Substitutional gallium on the germanium site (Ga<sub>Ge</sub>) in dinickel germanide in P6<sub>3</sub>/mmc (1 in 12) was studied in optB88-vdW, where its density of states within about 0.4 eV of the Fermi level equals 0.565 states/eV per atom.

Ag3Zn6Ga2BO12 in I222 was studied in LDA (remark: doubtful: it includes the strain energy of another functional's geometry), where its energy of mixing from AgZn2BO4 and AgZn2GaO4 in the I-42m structure equals 6.766 meV/atom.

The neutral hydrogen interstitial (H<sub>i</sub>) in Sc<sub>4</sub>IrNi<sub>2</sub> in R-3m (28-atom cell) was studied in r2SCAN, where its largest shift of a host atom equals 0.067 Å.

the BaPdAg<sub>2</sub> (11-20) surface in R-3m (6.9 Å film) was studied in LDA (remark: doubtful: it includes the strain energy of another functional's geometry), where its surface energy equals 1.1 J/m2.